DFT results

Formula; Symmetry; Case; Method; Remark; Isotropic hyperfine parameter a for ²⁷Al [MHz]; Axial hyperfine coupling constant b of ²⁷Al with A∥ = a + 2b [MHz]
w-AlN; -; boron substituting for aluminum (BAl), charge +1, spin 1/2, about Cs symmetry, nucleus: Al with 4 N at 1.87 to 1.90 Å, 1.9 Å from the atom with the most spin; HSE06; the isotropic part lacks core polarization; -24.8; 1.39
α-Al2O3; #167; vacancy on the oxygen sublattice neighboring the hydrogen interstitial (V_{O}–H_{i}), charge 0, spin 1/2, about C1 symmetry, nucleus: Al with 1 H at 1.81 Å and 5 O at 1.85 to 2.04 Å, 3.6 Å from the atom with the most spin; DD-PBE0 on HSE06 geometries; "this charge is never the stable one; the isotropic part lacks core polarization"; 44.6; 3.33